First-principles data

With DFT-HSE06, we obtain for orthorhombic PbZn2GeN4 (space group Pmn21) a net magnetic moment of 0.0 μB per atom.
Calculations on Dy3CrO6 (space group R-3) with HSE06, on the structure from r2SCAN, of the electrons alone, at long wavelengths yield a birefringence of 0.034 and a refractive index of 1.966.
Calculations on Cu16Mg7PdGe8Te32 (space group I-42m) with r2SCAN+rVV10 yield a formation energy of -0.3 eV per atom.
Calculations on Sr2Ca2As2O (space group I4/mmm) with r2SCAN+rVV10 yield a net magnetic moment of 0.0 μB per atom.